Relaxed structures from a DFT study of an O vacancy holding one H in amorphous In-La oxide (In:La = 5:1)

They can include metastable forms and reference structures, such as a clean host or a free molecule. Learned potentials proposed many of the starting structures, and made any amorphous part.

A periodic cell (In50La10O90), relaxed in r2SCAN:
150
Lattice="12.7998 0 0 0 12.7998 0 0 0 12.7998" pbc="T T T"
O 11.7 3.465 0.098
La 1.616 2.955 0.233
In 1.549 6.658 0.284
In 11.142 1.457 0.623
In 8.108 0.552 0.864
O 9.467 6.037 0.915
O 4.727 8.907 0.9
In 1.044 11.95 0.853
O 10.037 12.239 1.079
O 6.38 1.831 1.282
O 3.136 5.572 1.269
In 6.526 10.05 1.321
In 11.133 4.894 1.433
In 4.781 6.826 1.39
O 0.19 0.979 1.469
O 3.596 2.383 1.452
In 4.628 0.49 1.731
O 12.78 6.182 1.712
O 9.418 2.074 1.789
O 6.736 12.11 1.792
O 6.791 6.267 1.91
O 10.625 8.486 1.887
O 2.106 8.162 2.039
O 2.978 11.913 2.06
In 12.718 8.458 2.176
La 7.415 3.714 2.28
In 3.376 9.84 2.279
In 9.96 10.495 2.308
O 0.225 10.589 2.342
O 8.126 9.399 2.409
O 0.923 3.625 2.467
In 3.185 4.084 2.808
La 8.892 7.221 3.141
O 5.32 10.379 3.17
O 5.288 4.108 3.271
In 0.787 1.721 3.356
O 10.833 5.021 3.443
O 4.646 7.406 3.59
In 0.213 5.337 3.717
O 9.173 12.124 3.714
In 9.678 1.367 3.812
O 4.89 0.317 3.867
In 6.888 12.236 3.901
O 0.255 7.556 4.146
O 11.682 1.592 4.151
O 2.708 2.468 4.197
O 7.974 4.985 4.201
In 2.507 7.502 4.17
O 10.982 10.005 4.163
O 7.559 1.529 4.282
O 2.302 5.388 4.263
O 2.726 9.898 4.343
O 1.264 12.752 4.31
In 6.003 5.895 4.36
In 0.049 11.097 4.451
In 3.195 12.031 4.453
In 5.849 9.151 4.721
La 5.123 2.411 5.116
O 7.153 7.609 5.082
O 7.385 10.712 5.244
O 9.954 7.181 5.274
In 9.619 11.072 5.538
O 12.694 4.321 5.554
In 11.699 8.408 5.587
La 9.91 4.774 5.667
O 9.807 2.27 5.902
In 1.881 3.296 5.894
O 5.058 4.918 5.942
O 11.545 12.045 5.978
O 2.897 7.629 6.23
O 0.475 9.899 6.212
In 11.671 1.281 6.287
O 4.951 9.902 6.488
O 2.874 11.816 6.528
In 8.009 1.444 6.581
In 2.639 9.716 6.631
O 6.105 0.394 6.7
O 3.538 2.088 6.806
O 10.223 9.528 6.817
O 0.718 1.868 6.911
O 6.688 2.964 6.912
In 8.668 7.931 6.877
O 8.802 12.349 7.074
In 3.698 5.945 7.173
O 12.225 7.276 7.232
In 6.773 11.281 7.243
O 2.049 4.69 7.394
In 0.037 5.321 7.404
O 8.426 5.823 7.427
In 6.562 4.872 7.633
In 2.163 0.558 7.676
O 10.943 4.555 7.897
O 7.335 9.287 7.869
O 5.532 6.684 7.959
La 11.969 10.934 8.117
In 5.263 8.702 8.161
O 11.17 0.857 8.488
La 5.197 1.765 8.582
O 3.159 9.109 8.678
O 8.607 2.012 8.934
O 4.811 4.094 8.851
O 9.583 7.843 8.921
In 10.65 2.837 8.971
O 0.89 12.286 9.069
In 11.617 7.538 9.21
In 9.108 12.786 9.214
O 7.219 11.787 9.304
O 2.996 1.416 9.434
O 0.416 6.026 9.401
O 3.301 6.181 9.397
In 1.88 7.644 9.514
O 0.176 9.082 9.621
La 2.445 3.94 9.742
In 9.063 5.953 9.676
O 7.18 4.989 9.834
O 10.186 11.113 9.768
O 12.66 2.997 9.939
In 5.282 6.079 10.137
O 5.791 8.295 10.136
O 4.514 11.626 10.132
In 12.71 0.858 10.302
La 8.063 9.404 10.331
O 9.81 4.063 10.505
In 7.883 3.13 10.69
O 6.245 1.843 10.762
O 10.99 6.506 10.972
In 3.001 12.726 11.012
In 12.028 4.699 11.054
In 6.261 12.387 11.137
O 10.959 0.854 11.442
O 8.426 7.238 11.38
La 4.263 9.543 11.352
O 3.563 3.427 11.604
O 2.264 8.055 11.563
In 0.695 9.628 11.626
O 8.307 0.043 11.668
O 1.371 0.881 11.854
O 1.141 4.971 11.864
In 10.369 11.562 11.858
O 6.48 10.425 12.054
O 5.435 6.326 12.194
O 9.595 9.655 12.18
O 2.334 10.913 12.201
O 12.424 11.302 12.158
O 4.623 0.399 12.415
In 5.182 2.614 12.484
O 7.248 3.893 12.596
In 10.382 7.787 12.619
In 7.464 5.995 12.663
O 12.594 8.163 12.79

A periodic cell (HIn50La10O89, charge +1), relaxed in r2SCAN:
150
Lattice="12.7998 0 0 0 12.7998 0 0 0 12.7998" pbc="T T T"
O 12.631 8.148 -0.001
O 11.669 3.406 0.111
La 1.555 2.982 0.254
In 1.529 6.637 0.27
In 11.122 1.385 0.609
In 8.07 0.603 0.904
O 9.445 5.997 0.932
O 4.763 8.937 0.886
In 1.096 11.884 0.938
O 9.957 12.204 0.989
O 3.123 5.567 1.252
In 6.545 10.09 1.308
O 0.211 0.94 1.432
O 6.316 1.869 1.357
O 3.576 2.432 1.37
In 4.761 6.851 1.399
In 11.103 4.844 1.452
In 4.616 0.491 1.743
O 12.758 6.143 1.702
O 9.426 2.069 1.808
O 6.721 12.141 1.814
O 6.774 6.259 1.915
O 10.634 8.469 1.884
O 2.121 8.148 2.059
O 2.996 11.88 2.085
In 12.727 8.435 2.181
La 7.395 3.74 2.273
In 3.429 9.799 2.318
In 9.95 10.484 2.303
O 8.13 9.386 2.381
O 0.221 10.561 2.386
O 0.872 3.598 2.46
In 3.17 4.095 2.796
La 8.888 7.221 3.142
O 5.354 10.386 3.19
In 0.765 1.685 3.344
O 5.255 4.133 3.325
O 10.809 5 3.458
O 4.629 7.409 3.589
In 0.188 5.324 3.713
O 9.181 12.107 3.697
In 9.656 1.357 3.826
O 4.868 0.316 3.874
In 6.872 12.22 3.928
O 11.668 1.542 4.149
O 2.689 2.459 4.147
O 0.252 7.527 4.149
O 7.955 4.979 4.203
In 2.502 7.48 4.201
O 10.968 9.976 4.167
O 7.548 1.502 4.307
O 2.283 5.356 4.277
O 1.266 12.73 4.318
In 6.004 5.918 4.37
O 2.78 9.862 4.375
In 0.038 11.08 4.475
In 3.197 12.006 4.478
In 5.863 9.155 4.746
La 5.119 2.405 5.085
O 7.169 7.608 5.069
O 9.959 7.14 5.304
O 7.396 10.697 5.258
O 12.667 4.312 5.549
In 9.618 11.049 5.536
In 11.701 8.385 5.587
La 9.858 4.749 5.654
In 1.849 3.283 5.85
O 9.794 2.256 5.922
O 5.13 5.033 6.044
O 11.553 12.007 6.004
O 0.506 9.868 6.202
In 11.652 1.245 6.284
O 2.888 7.57 6.27
O 4.966 9.833 6.537
In 7.986 1.413 6.598
O 2.891 11.787 6.551
O 6.103 0.312 6.693
O 3.505 2.05 6.735
In 2.68 9.679 6.658
O 10.242 9.511 6.827
O 0.689 1.874 6.9
O 6.633 2.915 6.901
In 8.704 7.911 6.895
O 8.81 12.322 7.066
In 3.667 5.888 7.24
O 12.257 7.32 7.265
In 6.785 11.225 7.283
O 2.005 4.641 7.398
In 0.005 5.348 7.368
O 8.299 5.822 7.49
In 2.108 0.533 7.635
In 6.523 4.785 7.734
H 5.504 6.798 7.738
O 7.355 9.24 7.84
O 10.885 4.638 7.889
La 12.015 10.824 8.111
In 5.278 8.537 8.159
O 11.159 0.902 8.478
La 5.112 1.645 8.51
O 4.709 4.093 8.705
O 3.184 9.068 8.7
O 8.575 1.983 8.884
In 10.566 2.886 8.89
O 9.59 7.768 8.933
O 0.865 12.269 9.05
In 9.184 12.781 9.165
In 11.622 7.475 9.252
O 2.892 1.482 9.389
O 0.46 5.99 9.379
O 3.4 6.168 9.376
O 7.299 11.799 9.361
In 1.919 7.597 9.53
La 2.232 3.86 9.677
In 8.951 5.907 9.712
O 0.189 9.03 9.662
O 10.235 11.11 9.779
O 12.582 3.027 9.874
O 7.069 4.861 9.889
O 5.894 8.531 10.096
O 4.523 11.781 10.061
In 12.675 0.891 10.224
La 8.081 9.407 10.303
O 9.744 4.018 10.51
In 5.001 5.303 10.53
O 6.004 1.954 10.649
In 7.899 2.875 10.809
O 10.995 6.464 11.009
In 2.96 12.752 10.992
In 11.931 4.632 11.092
In 6.247 12.512 11.109
La 4.339 9.567 11.305
O 10.975 0.75 11.43
O 8.437 7.218 11.393
O 3.767 3.793 11.476
O 2.32 8.03 11.573
In 0.782 9.593 11.636
O 8.139 0.724 11.654
O 1.368 1.058 11.728
O 1.089 4.934 11.84
In 10.53 11.454 11.852
O 6.546 10.59 12.062
O 5.426 6.441 12.195
O 9.633 9.627 12.175
O 2.38 10.961 12.176
O 12.526 11.251 12.237
O 4.575 0.452 12.427
In 5.13 2.618 12.51
O 7.151 3.897 12.596
In 10.39 7.749 12.632
In 7.439 6.001 12.662

A periodic cell (HIn50La10O89, charge +1), relaxed in HSE06:
150
Lattice="12.7998 0 0 0 12.7998 0 0 0 12.7998" pbc="T T T"
O 12.666 8.134 0.024
O 11.637 3.406 0.135
La 1.544 2.977 0.268
In 1.53 6.629 0.272
In 11.13 1.366 0.623
In 8.066 0.603 0.906
O 9.477 6.034 0.928
O 4.785 8.934 0.885
In 1.098 11.832 1.006
O 9.943 12.175 0.979
O 3.129 5.576 1.248
In 6.557 10.102 1.308
O 0.231 0.922 1.421
O 6.302 1.873 1.353
O 3.567 2.437 1.37
In 4.777 6.843 1.378
In 11.107 4.864 1.464
In 4.609 0.498 1.749
O 12.771 6.131 1.709
O 9.422 2.032 1.822
O 6.724 12.15 1.823
O 6.783 6.233 1.884
O 10.651 8.493 1.883
O 2.134 8.159 2.086
O 3.028 11.838 2.078
In 12.739 8.429 2.196
La 7.359 3.746 2.263
O 8.15 9.383 2.341
In 3.479 9.769 2.348
In 9.954 10.49 2.325
O 0.245 10.534 2.446
O 0.864 3.581 2.461
In 3.172 4.095 2.793
La 8.874 7.233 3.126
O 5.402 10.359 3.19
In 0.748 1.684 3.348
O 5.251 4.122 3.345
O 10.827 4.986 3.463
O 4.635 7.385 3.561
In 0.2 5.318 3.712
O 9.183 12.1 3.712
In 9.643 1.344 3.834
O 4.854 0.299 3.879
In 6.871 12.212 3.924
O 11.658 1.507 4.151
O 2.673 2.476 4.15
O 7.954 4.993 4.173
O 2.284 5.363 4.241
O 0.246 7.519 4.152
In 2.515 7.462 4.188
O 10.959 9.994 4.183
O 7.532 1.468 4.327
O 1.266 12.708 4.256
In 6.002 5.921 4.374
O 2.858 9.853 4.394
In 0.018 11.092 4.505
In 3.183 11.995 4.477
In 5.872 9.167 4.777
O 7.164 7.617 5.034
La 5.1 2.387 5.081
O 9.943 7.152 5.29
O 7.389 10.72 5.275
O 12.7 4.323 5.546
La 9.853 4.765 5.625
In 11.695 8.38 5.58
In 9.618 11.055 5.553
O 9.775 2.258 5.901
In 1.844 3.267 5.864
O 11.55 12.008 6.035
O 5.133 5.073 6.057
O 0.507 9.856 6.189
In 11.63 1.246 6.289
O 2.891 7.556 6.251
O 2.849 11.774 6.536
In 7.967 1.419 6.591
In 2.688 9.662 6.643
O 4.978 9.83 6.558
O 3.503 2.038 6.717
O 6.101 0.316 6.765
O 10.24 9.512 6.822
O 0.689 1.831 6.851
O 6.619 2.923 6.877
In 8.72 7.91 6.905
O 8.805 12.341 7.061
In 3.654 5.888 7.252
O 12.219 7.315 7.263
In 6.798 11.229 7.302
O 2.002 4.629 7.404
In 0.009 5.362 7.357
O 8.282 5.83 7.487
In 2.105 0.524 7.631
In 6.516 4.783 7.721
O 10.889 4.631 7.824
H 5.486 6.812 7.767
O 7.363 9.232 7.838
La 12.034 10.794 8.113
In 5.275 8.546 8.178
O 11.134 0.967 8.467
La 5.099 1.689 8.509
O 4.702 4.101 8.692
O 3.17 9.049 8.675
O 8.566 1.984 8.896
In 10.533 2.929 8.866
O 9.604 7.752 8.935
O 0.806 12.302 9.018
In 9.192 12.789 9.141
In 11.632 7.461 9.264
O 2.897 1.476 9.359
O 0.485 6.016 9.355
O 3.391 6.154 9.388
O 7.331 11.778 9.379
In 1.933 7.603 9.551
La 2.215 3.873 9.694
In 8.918 5.914 9.7
O 0.182 9.025 9.687
O 10.276 11.159 9.769
O 12.549 3.069 9.854
O 7.052 4.85 9.87
O 5.875 8.602 10.106
O 4.514 11.79 10.107
In 12.652 0.94 10.186
La 8.079 9.4 10.297
O 9.724 4.044 10.484
In 4.996 5.287 10.524
O 5.999 1.948 10.649
In 7.89 2.873 10.808
O 11.027 6.465 11.028
In 2.958 12.793 11.012
In 11.907 4.616 11.121
In 6.257 12.518 11.101
La 4.339 9.617 11.333
O 8.421 7.197 11.367
O 11.017 0.726 11.461
O 3.774 3.778 11.462
O 1.369 1.159 11.644
O 2.329 8.046 11.583
O 8.122 0.75 11.673
In 0.786 9.59 11.652
O 1.075 4.921 11.845
In 10.558 11.439 11.849
O 9.679 9.592 12.084
O 6.554 10.61 12.076
O 5.439 6.404 12.187
O 2.35 11.002 12.155
O 12.512 11.183 12.349
O 4.569 0.462 12.441
In 5.12 2.601 12.503
O 7.181 3.893 12.595
In 7.451 5.989 12.649
In 10.423 7.754 12.636

A periodic cell (In50La10O90), relaxed in HSE06:
150
Lattice="12.7998 0 0 0 12.7998 0 0 0 12.7998" pbc="T T T"
O 12.628 8.15 0.015
O 11.671 3.468 0.11
La 1.61 2.936 0.232
In 1.557 6.648 0.292
In 11.15 1.446 0.629
In 8.105 0.544 0.868
O 9.504 6.081 0.907
O 4.745 8.906 0.903
In 1.041 11.902 0.91
O 10.016 12.202 1.075
O 6.367 1.834 1.268
O 3.153 5.584 1.267
In 6.537 10.064 1.324
In 11.14 4.911 1.438
In 4.801 6.824 1.377
O 0.202 0.959 1.461
O 3.579 2.371 1.458
In 4.617 0.492 1.742
O 12.794 6.173 1.719
O 9.414 2.037 1.797
O 6.737 12.12 1.81
O 6.805 6.244 1.883
O 10.646 8.513 1.889
O 2.121 8.17 2.065
O 3.004 11.875 2.054
In 12.734 8.456 2.193
La 7.382 3.712 2.265
In 3.418 9.816 2.312
In 9.962 10.5 2.34
O 8.145 9.392 2.37
O 0.254 10.567 2.4
O 0.923 3.607 2.458
In 3.182 4.08 2.799
La 8.887 7.23 3.124
O 5.361 10.354 3.17
O 5.283 4.096 3.284
In 0.773 1.722 3.358
O 10.851 5.006 3.442
O 4.66 7.387 3.572
In 0.224 5.332 3.712
O 9.174 12.125 3.736
In 9.668 1.36 3.818
O 4.875 0.306 3.876
In 6.885 12.239 3.907
O 11.675 1.565 4.157
O 2.691 2.49 4.205
O 7.975 4.997 4.166
O 2.303 5.394 4.222
In 2.524 7.482 4.161
O 0.253 7.552 4.15
O 10.976 10.027 4.181
O 7.545 1.51 4.297
O 1.266 12.738 4.263
In 6.008 5.895 4.358
O 2.799 9.892 4.364
In 0.032 11.112 4.48
In 3.184 12.024 4.46
In 5.856 9.16 4.745
La 5.104 2.41 5.12
O 7.154 7.618 5.057
O 9.947 7.189 5.258
O 7.378 10.735 5.258
O 12.724 4.338 5.55
La 9.902 4.789 5.641
In 11.694 8.405 5.582
In 9.618 11.085 5.558
O 9.789 2.274 5.885
In 1.871 3.284 5.91
O 5.067 4.942 5.944
O 11.543 12.048 6.01
O 2.914 7.612 6.213
O 0.476 9.892 6.198
In 11.649 1.284 6.295
O 4.963 9.897 6.504
O 2.841 11.802 6.521
In 7.991 1.453 6.573
In 2.643 9.698 6.616
O 6.106 0.396 6.753
O 3.532 2.073 6.79
O 10.215 9.528 6.808
O 0.716 1.835 6.872
O 6.674 2.971 6.904
In 8.677 7.929 6.875
O 8.796 12.371 7.076
In 3.697 5.938 7.185
O 12.204 7.282 7.233
In 6.787 11.284 7.26
O 2.046 4.688 7.397
In 0.04 5.34 7.392
O 8.406 5.827 7.413
In 6.547 4.876 7.629
In 2.156 0.548 7.669
O 10.949 4.554 7.833
O 7.334 9.276 7.866
O 5.516 6.687 7.98
La 11.979 10.916 8.12
In 5.257 8.703 8.166
O 11.147 0.923 8.478
La 5.178 1.793 8.575
O 3.145 9.088 8.65
O 4.777 4.096 8.825
In 10.618 2.884 8.943
O 9.594 7.828 8.915
O 8.598 2.016 8.955
O 0.829 12.317 9.033
In 9.109 -0.001 9.208
In 11.623 7.531 9.218
O 7.245 11.757 9.32
O 2.997 1.397 9.412
O 0.431 6.048 9.385
O 3.303 6.18 9.421
In 1.89 7.648 9.534
O 0.168 9.076 9.647
In 9.033 5.965 9.666
La 2.453 3.962 9.754
O 7.154 4.986 9.813
O 10.221 11.165 9.763
O 12.624 3.037 9.92
In 5.286 6.113 10.141
O 5.762 8.326 10.141
O 4.508 11.631 10.175
In 12.689 0.912 10.261
La 8.057 9.389 10.325
O 9.786 4.096 10.47
In 7.864 3.144 10.681
O 6.232 1.85 10.752
O 11.01 6.51 10.983
In 2.998 12.753 11.03
In 12.023 4.701 11.07
In 6.269 12.385 11.132
O 8.403 7.217 11.348
La 4.264 9.573 11.382
O 10.992 0.819 11.47
O 3.549 3.394 11.608
O 2.275 8.064 11.573
In 0.7 9.62 11.641
O 8.289 0.061 11.683
O 1.353 0.932 11.79
O 1.135 4.961 11.873
In 10.394 11.543 11.861
O 9.639 9.617 12.082
O 6.489 10.429 12.065
O 5.458 6.313 12.189
O 2.313 10.94 12.184
O 12.413 11.234 12.267
O 4.624 0.395 12.428
In 5.164 2.576 12.471
O 7.293 3.895 12.596
In 10.423 7.796 12.625
In 7.484 5.987 12.657

A periodic cell (In50La10O90), relaxed in r2SCAN:
150
Lattice="12.7998 0 0 0 12.7998 0 0 0 12.7998" pbc="T T T"
O 12.631 8.203 -0.001
O 11.684 3.452 0.083
La 1.576 3.041 0.226
In 1.54 6.69 0.264
In 11.142 1.439 0.591
In 8.08 0.642 0.891
O 9.455 6.045 0.911
O 4.786 8.979 0.892
In 1.111 11.924 0.94
O 9.973 12.246 0.996
O 3.136 5.614 1.232
O 6.328 1.912 1.323
In 4.784 6.881 1.348
In 6.556 10.151 1.33
O 0.23 0.981 1.415
O 3.579 2.472 1.359
In 11.116 4.89 1.419
In 4.628 0.55 1.734
O 12.764 6.192 1.692
O 9.446 2.107 1.791
O 6.746 12.197 1.845
O 6.786 6.299 1.864
O 10.639 8.509 1.889
O 2.127 8.189 2.046
O 3.02 11.914 2.077
In 12.733 8.475 2.179
La 7.416 3.781 2.252
In 3.44 9.83 2.321
In 9.956 10.524 2.305
O 0.881 3.637 2.432
O 8.136 9.426 2.398
O 0.244 10.599 2.383
In 3.185 4.137 2.772
La 8.882 7.246 3.124
O 5.353 10.433 3.204
In 0.792 1.727 3.325
O 5.274 4.168 3.261
O 10.814 5.023 3.428
O 4.644 7.448 3.557
In 0.195 5.355 3.693
O 9.202 12.152 3.704
In 9.682 1.4 3.807
O 4.878 0.373 3.865
In 6.883 12.291 3.956
O 11.697 1.567 4.13
O 2.702 2.509 4.128
O 0.264 7.564 4.141
O 7.955 5.033 4.18
O 2.284 5.397 4.232
In 2.523 7.505 4.191
O 10.995 10.023 4.16
O 7.574 1.569 4.282
O 1.295 12.769 4.302
In 5.985 5.944 4.363
O 2.774 9.899 4.367
In 0.075 11.112 4.474
In 3.227 12.041 4.475
In 5.882 9.191 4.745
La 5.142 2.48 5.078
O 7.162 7.63 5.075
O 7.417 10.734 5.246
O 9.966 7.188 5.271
O 12.69 4.341 5.524
In 9.644 11.086 5.531
La 9.873 4.787 5.642
In 11.71 8.418 5.574
In 1.88 3.319 5.844
O 9.824 2.286 5.896
O 5.075 4.987 5.962
O 11.584 12.044 5.996
O 0.518 9.894 6.203
In 11.681 1.285 6.268
O 2.935 7.593 6.252
O 4.982 9.872 6.532
O 2.899 11.796 6.54
O 6.145 0.353 6.635
In 8.018 1.466 6.59
O 3.52 2.049 6.703
In 2.695 9.686 6.656
O 10.257 9.543 6.818
O 0.716 1.903 6.893
O 6.673 2.975 6.885
In 8.705 7.93 6.882
O 8.841 12.365 7.058
O 12.259 7.34 7.245
In 3.715 5.918 7.28
In 6.822 11.275 7.269
O 2.022 4.679 7.38
In 0.029 5.371 7.356
O 8.391 5.824 7.448
In 2.137 0.554 7.62
In 6.539 4.868 7.688
O 10.924 4.624 7.837
O 7.39 9.294 7.826
La 12.028 10.866 8.101
O 5.498 6.622 8.203
In 5.317 8.641 8.193
O 11.182 0.921 8.464
La 5.15 1.705 8.497
O 4.681 4.03 8.699
O 3.177 9.067 8.702
O 8.605 2.014 8.867
In 10.598 2.91 8.886
O 9.581 7.807 8.919
O 0.88 12.296 9.037
In 9.205 0.02 9.164
In 11.604 7.514 9.23
O 7.311 11.857 9.344
O 2.94 1.472 9.368
O 0.38 6.01 9.385
O 3.204 6.073 9.46
In 1.889 7.618 9.546
La 2.276 3.854 9.671
In 8.948 5.933 9.686
O 0.179 9.064 9.657
O 10.249 11.145 9.783
O 12.596 3.05 9.867
O 7.121 4.818 9.874
O 5.926 8.736 10.132
O 4.538 11.793 10.079
In 12.695 0.922 10.211
La 8.107 9.465 10.305
In 5.029 5.439 10.364
O 9.788 4.062 10.488
O 6.039 1.959 10.648
In 7.922 2.921 10.785
In 11.962 4.701 11.045
O 10.989 6.524 11.012
In 2.985 12.798 10.992
In 6.264 12.556 11.104
La 4.338 9.635 11.335
O 10.994 0.788 11.419
O 8.429 7.259 11.359
O 3.802 3.852 11.461
O 8.183 0.747 11.641
O 2.313 8.095 11.577
In 0.778 9.645 11.629
O 1.39 1.119 11.7
O 1.09 4.994 11.849
In 10.532 11.503 11.857
O 5.434 6.481 12.122
O 6.582 10.675 12.101
O 9.64 9.675 12.197
O 2.374 11.019 12.175
O 12.53 11.302 12.236
O 4.584 0.5 12.422
In 5.148 2.684 12.479
O 7.202 3.923 12.594
In 7.438 6.025 12.614
In 10.396 7.792 12.63

A periodic cell (HIn50La10O89, charge -1), relaxed in r2SCAN:
150
Lattice="12.7998 0 0 0 12.7998 0 0 0 12.7998" pbc="T T T"
O 11.709 3.434 0.101
La 1.647 3.003 0.255
In 1.529 6.663 0.28
In 11.178 1.42 0.645
O 4.755 8.855 0.8
In 8.108 0.573 0.884
O 9.531 6.047 0.912
In 1.084 11.91 0.923
O 10.045 12.246 1.077
O 3.069 5.461 1.183
O 6.369 1.835 1.319
In 4.761 6.736 1.311
In 6.54 10.004 1.263
In 11.147 4.854 1.448
O 0.249 0.972 1.474
O 3.606 2.382 1.468
In 4.63 0.473 1.739
O 12.765 6.176 1.716
O 9.435 2.061 1.819
O 6.715 12.087 1.751
O 6.845 6.227 1.916
O 10.661 8.511 1.886
O 2.089 8.166 2.033
O 3.029 11.815 2.074
In 12.739 8.467 2.184
La 7.403 3.728 2.341
O 8.188 9.412 2.296
In 3.501 9.723 2.295
In 9.999 10.513 2.315
O 0.169 10.607 2.388
O 0.89 3.637 2.493
In 3.195 4.118 2.835
La 8.909 7.254 3.142
O 5.428 10.273 3.176
O 5.285 4.103 3.338
O 4.485 7.152 3.338
In 0.79 1.742 3.38
O 10.817 4.978 3.451
In 0.19 5.357 3.73
O 9.141 12.107 3.721
In 9.654 1.353 3.839
O 4.884 0.274 3.882
In 6.873 12.17 3.868
O 11.669 1.567 4.145
O 0.252 7.559 4.141
O 2.709 2.489 4.21
O 7.948 4.989 4.246
In 2.518 7.504 4.234
O 10.934 10.018 4.197
O 7.534 1.49 4.316
O 2.273 5.36 4.321
O 1.266 12.739 4.255
In 5.99 6.007 4.356
O 2.879 9.822 4.381
In 3.172 11.97 4.424
In 12.774 11.156 4.475
O 7.309 7.684 4.948
In 5.808 9.191 4.918
La 5.116 2.397 5.126
O 10.038 7.158 5.291
O 7.326 10.75 5.33
H 4.783 7.859 5.523
O 12.667 4.375 5.586
In 11.743 8.439 5.598
In 9.564 11.086 5.58
La 9.876 4.784 5.663
O 9.789 2.28 5.918
In 1.911 3.42 5.883
O 5.069 5.065 5.999
O 11.497 12.083 5.989
O 0.48 9.96 6.19
In 11.673 1.316 6.288
O 2.47 7.636 6.345
O 2.831 11.839 6.5
In 7.972 1.454 6.605
In 2.7 9.734 6.737
O 6.071 0.438 6.827
O 0.743 1.918 6.829
O 3.546 2.178 6.823
In 8.734 7.945 6.845
O 10.235 9.553 6.832
O 4.969 10.028 6.809
O 6.679 3.019 6.912
O 8.765 12.367 7.099
In 3.699 6.157 7.212
O 12.212 7.365 7.289
O 2.084 4.788 7.409
In 0.049 5.422 7.392
O 8.333 5.878 7.439
In 6.654 11.268 7.359
In 2.167 0.612 7.636
In 6.488 4.934 7.642
O 10.912 4.665 7.909
O 7.348 9.19 7.86
In 5.387 8.264 8.002
La 12.006 10.931 8.111
O 11.175 0.92 8.469
La 5.182 1.814 8.614
O 3.132 9.129 8.783
O 8.603 2.015 8.94
In 10.631 2.896 8.907
O 4.855 4.19 8.889
O 9.592 7.835 8.929
O 0.881 12.342 9.03
In 9.125 12.79 9.203
In 11.616 7.567 9.266
O 2.971 1.466 9.406
O 0.426 6.056 9.407
O 7.271 11.723 9.36
O 3.316 6.188 9.482
In 1.871 7.655 9.527
La 2.385 3.97 9.73
In 9.06 5.957 9.676
O 0.153 9.121 9.666
O 10.243 11.153 9.76
O 12.64 3.047 9.875
O 7.197 4.979 9.853
O 5.792 8.093 10.107
O 4.527 11.739 10.094
In 12.704 0.921 10.263
In 5.248 5.939 10.27
La 8.056 9.36 10.303
O 9.825 4.065 10.499
In 7.914 3.105 10.714
O 6.243 1.86 10.779
O 10.992 6.502 10.992
In 2.992 12.785 11.01
In 11.994 4.681 11.067
La 4.258 9.566 11.164
In 6.274 12.403 11.151
O 8.432 7.226 11.402
O 10.987 0.842 11.451
O 3.598 3.45 11.556
O 2.281 8.072 11.584
In 0.725 9.648 11.647
O 8.306 0.091 11.687
O 1.366 0.989 11.797
O 1.116 4.972 11.841
In 10.401 11.56 11.854
O 6.461 10.405 11.987
O 9.633 9.644 12.101
O 2.356 10.966 12.158
O 5.492 6.08 12.277
O 12.441 11.288 12.257
O 4.617 0.422 12.426
In 5.181 2.623 12.509
O 7.363 3.838 12.634
In 10.408 7.797 12.632
In 7.554 5.942 12.701
O 12.612 8.165 12.789
